Computed values

Compound, Space group, System, observed, Functional, Remark, Result
YIn2GaN4, Cm, "neutral Ga vacancy, 32-atom cell, from the pure elements", -, MACE-MPA-0+D3(BJ) (machine-learned potential), -, defect formation energy 4.75 eV
B2AsN, Cm, -, -, PBEsol, -, highest zone-centre vibration of the computed cell 1034 cm⁻¹; energy of mixing from BAs and BN in the P63mc structure 496.1 meV/atom
orthorhombic Cd2SnO4, -, "(010) surface plane, thickness t = 10.0 Å", -, PBE, -, electron affinity 5.20 eV
indium aluminum nitride (InAlN2), P3m1, "Si_Al defect (site 2 of 2), sublattice concentration 1/8", -, PBEsol, -, lattice constant a 3.305 Å; lattice constant c 10.93 Å; mean distance from the doped site to its 4 nearest neighbours 1.837 Å; change in volume per atom 0.070 %
Fe-Ni compound Fe2Ni, -, "(10-10) slab, ≈10-Å-thick layer, film plane {211} in the underlying cubic frame, outermost Fe exchanged for Ru", -, PBE, -, density of states within about 0.2 eV of the Fermi level 1.427 states/eV per atom; spin polarisation near the Fermi level -7.40 %; largest spin moment on one atom 2.346 μB
Mg, R-3m, "(0001) surface plane, thickness t = 13.1 Å", Mg (P63/mmc): mean surface energy 0.79 J/m², PET-OMAD-S (machine-learned potential), -, surface energy 0.59 J/m2
GeSb2S2Te2, R3m, -, -, PBEsol, doubtful, hole mass (harmonic mean over directions) 0.909 m_e
CdZnBr4, C2/m, -, -, PBE+D3(BJ), -, bulk modulus 21 GPa
PdNiGe2, P21/m, -, -, PBE, -, volume 15.2 Å³/atom
SnGeN2, Ima2, "(010) surface plane, thickness t = 11.7 Å", -, PBE, -, surface energy 0.97 J/m2
PdTeSe, P3m1, -, -, PET-MAD-S 1.6 (machine-learned potential), -, volume 22.7 Å³/atom
InSn, C2/m, "(010) surface, 10.2 Å film", -, WC, doubtful: it includes the strain energy of another functional's geometry, surface energy 0.50 J/m2
Ti2Pt2GeSi, R3m, "(11-20) surface plane, thickness t = 6.2 Å", -, PBEsol, -, work function 4.33 eV
magnesium cadmium zinc telluride (Mg2CdZnTe4), P3m1, "vanadium-on-zinc substitution, sublattice concentration 1/4", -, PBEsol, doubtful, net spin moment of the cell 3.001 μB; largest spin moment on one atom 2.499 μB
WSTe, P-6m2, "Te_W^0 defect (next to 6 S), 24-atom simulation cell", -, PBE, -, calculated gap between filled and empty levels 0.000 eV
In4GaAlN6, Cm, "(010) surface, 15.3 Å film", -, r2SCAN, -, electron affinity 4.31 eV
Mo2WGeSi5, Cm, -, -, PET-OMAD-S (machine-learned potential), -, volume 13.6 Å³/atom
Co-Cu-Sn compound CoCuSn2, P-3m1, "(11-20) surface plane, thickness t = 8.0 Å", -, PBE, doubtful: it includes the strain energy of another functional's geometry, surface energy 1.09 J/m2
SnCSi6, R3m, "(11-20) surface plane, thickness t = 11.3 Å", -, PET-OMat-S (machine-learned potential), -, surface energy 0.93 J/m2
zirconium tin sulfide (ZrSnS4), P3m1, "I_S defect (site 3 of 8), sublattice concentration 1/24", -, PBE+D3(BJ), -, substitution energy 0.47 eV
tin fluoride (SnF2), P41212, "(001) surface plane, thickness t = 15.0 Å", -, RPBE, -, ionization energy 5.67 eV
tantalum tungsten nitride (Ta2WN3), P-62m, -, -, PBEsol, -, elastic constant C33 653.4 GPa; elastic constant C44 165.2 GPa
KNaPd4O6, R3m, -, -, PBE, -, energy of formation -0.74 eV/atom
BP, P63/mmc, "two-dimensional structure, layer count 2", "bulk BP (zincblende, F-43m): band gap 2.1 eV (300 K)", HSE06, -, calculated band gap 0.82 eV